Q: What does HSE12s give for Hg1 Sb2 in I4_1/amd, No. 141 (remark: doubtful)?
A: The DOS within ~0.2 eV of EF is 0.302 states/eV per atom.

Task: estimate the r2SCAN result for Au3 Ga2 Y1 (001) in C2/m, No. 12 (12.7 Å thick layer).
Answer: DOS within ~0.2 eV of EF 0.433 states/eV per atom

Q: What does r2SCAN give for Nb2 Ta1 W8 (110) in C2/m, No. 12 (9.3 Å thick layer)?
A: The DOS within ~0.2 eV of EF is 0.786 states/eV per atom.

Q: What does HSE06 give for Fe1 Ti4 Zn1 (110) in P4/mmm, No. 123 (10.4 Å thick layer)?
A: The DOS within ~0.2 eV of EF is 0.602 states/eV per atom.

Q: What does HISS+SOC give for Pd2 Ta1 in Immm, No. 71?
A: The DOS within ~0.2 eV of EF is 0.454 states/eV per atom and the mean magnitude of the group velocity on the Fermi surface is 6.209 10⁵ m/s.

Task: estimate the r2SCAN result for a (11-20)-oriented film of Pt1 Te1 Y2 (slab thickness of about 12 Å, indexed in the ordered cell, Pt atoms nearest the surface replaced with Ni) (remark: doubtful: the average over energy may be far from the value at the Fermi level itself, and can even change the other way).
Answer: DOS within ~0.2 eV of EF 0.362 states/eV per atom

Task: estimate the HSE06 result for the (010) surface of Sc6AsS5 in C2/m (16.5 Å film).
Answer: DOS within ~0.2 eV of EF 0.340 states/eV per atom

Q: What does WC+SOC give for ZrCd in P4/nmm?
A: The DOS within ~0.2 eV of EF is 0.735 states/eV per atom and the mean magnitude of the group velocity on the Fermi surface is 3.852 10⁵ m/s.

Q: What does PBEsol give for Pt3 V1 Zn2 in P4/mmm, No. 123?
A: The DOS within ~0.2 eV of EF is 0.510 states/eV per atom, the Hill shear modulus is 91.60 GPa, the VRH-averaged elastic modulus E is 241.1 GPa, the elastic tensor component C11 is 400.9 GPa, the elastic tensor component C12 is 103.7 GPa and the elastic tensor component C13 is 168.9 GPa.

Q: What does HSE12 give for Ag1 Hf1 Zr1 in P4/nmm, No. 129?
A: The DOS within ~0.2 eV of EF is 0.740 states/eV per atom.

Q: What does rVV10 give for Hf3 S2 Se1 Te3 in Cm, No. 8?
A: The DOS within ~0.2 eV of EF is 0.166 states/eV per atom.

Q: What does r2SCAN give for a (11-20)-oriented film of In1 Mg1 Zn1 (about 9 Å thick, with aluminum in place of the outermost indium)?
A: The DOS within ~0.2 eV of EF is 0.442 states/eV per atom.

Task: estimate the PBEsol result for Cu2 La1 Ni1 (001) in P-1, No. 2 (6.0 Å thick layer).
Answer: DOS within ~0.2 eV of EF 0.928 states/eV per atom

Task: estimate the PBEsol+SOC result for a (001)-oriented film of Nd1 Te1 (about 10 Å thick, with lanthanum in place of the outermost neodymium).
Answer: DOS within ~0.2 eV of EF 1.643 states/eV per atom, largest single-site spin moment (m_max) 3.228 μB and maximum on-site orbital magnetic moment (absolute value) 2.654 μB

Q: What does HSE06 give for NbV2C2 in R-3m?
A: The DOS within ~0.2 eV of EF is 0.363 states/eV per atom.

Q: What does HSE03 give for Ge1 Pd1 Pt1 (10-10) in P6_3mc, No. 186 (14.2 Å thick layer)?
A: The DOS within ~0.2 eV of EF is 0.325 states/eV per atom.